## HfZr3S8 (#121)
DFT-LDA results
directionally averaged hole effective mass (harmonic mean): 0.377 m_e

## MnFe2Pd4Ni5 (#25), (001) plane strained biaxially by -2%
DFT (r2SCAN) results
net magnetization: 1.2 μB per atom

## Sr2ZnTeO6 (I4/m)
PBE+U+D3(BJ) results
electron band mass: 0.35 m_e

## Ge2Sb2Se2Te3 (#8)
vdW-DF-cx results
remark: doubtful: it includes the strain energy of another functional's geometry
ΔH_f: -0.1 eV per atom